compound, symmetry, case, functional, remark, ρ_0 [uOhm cm]
RuAl, Pm-3m, "antisite disorder, long-range order parameter 0.75, where 1 is ordered and 0 random, begun with parallel moments, atoms at rest, averaged over directions, two spin channels in parallel", r2SCAN + Kubo-Greenwood on PBEsol geometries, "not checked against measurements; spin mixing could raise it; some moments ended antiparallel, which may not be the lowest order; this functional tends to overestimate metals' moments", 173